optB88-vdW run on Zr6IrSb2 [No. 189] finished: density of states N(E) averaged over approximately EF ± 0.4 eV = 0.854 states/eV per atom
HSE06 hybrid DFT run on Cd4HgSeTe4 [Imm2], (100) surface, 4.5 Å film finished: calculated Eg^dir = 2.548 eV
DFT (PBEsol) run on Pt2NiZn [No. 123], V_Zn× defect, cell size N_atoms = 32 finished: density of states N(E) averaged over approximately EF ± 0.4 eV = 0.980 states/eV per atom, degree of spin polarisation around EF = -2.66 %, total spin moment ms of the cell = 1.477 μ_B, maximum site-projected spin moment = 0.121 μ_B
HSE06 hybrid DFT run on Hf2Zr3C5 [No. 12], (100)-oriented surface, 4.7-Å-thick slab finished: calculated band gap = 0.00 eV
rev-vdW-DF2 run on ZrTiSe4 [No. 10] finished: density of states N(E) averaged over approximately EF ± 0.4 eV = 0.292 states/eV per atom
r²SCAN+rVV10 run on Y2AuCuSi2 [No. 187], Zn_Cu defect, site fraction 1/4 finished: substitution energy E_sub = 0.06 eV
MACE-MPA-0 (machine-learned potential) run on Ti4C3O [No. 221] finished: isotropic shear modulus μ (Hill approximation) = 185.8 GPa, E_VRH = 459.7 GPa, excess enthalpy over a mechanical mixture of Fm-3m TiC and Fm-3m TiO = -44.37 meV atom⁻¹, polycrystalline Poisson's ratio ν (Hill average) = 0.237, longitudinal sound velocity vl (polycrystalline) = 10.34 km s⁻¹, transverse sound velocity vt of the polycrystalline aggregate = 6.068 km s⁻¹
DFT (PBEsol) run on W2RuNi2Si4 [No. 156] finished: density of states N(E) averaged over approximately EF ± 0.2 eV = 0.423 states/eV per atom, isotropic shear modulus μ (Hill approximation) = 70.56 GPa, E_VRH = 189.1 GPa, elastic constant C11 = 292.4 GPa, elastic constant C12 = 155.7 GPa, elastic constant C13 = 145.6 GPa
WC run on CsTlSe2 [No. 140] finished: formation energy per atom = -0.67 eV atom⁻¹
rVV10 run on Mo2S2SeTe [Pm] (remark: without LO-TO splitting) finished: top zone-centre optical mode = 383 cm^-1
r²SCAN+rVV10 run on AgNi2AsO6 [R3] finished: maximum site-projected spin moment = 1.618 μ_B
r²SCAN+D3(BJ) run on InBi [No. 87], H_i× defect, 24-atom supercell, In-rich conditions (remark: doubtful: it includes the strain energy of another functional's geometry) finished: formation energy = 0.51 eV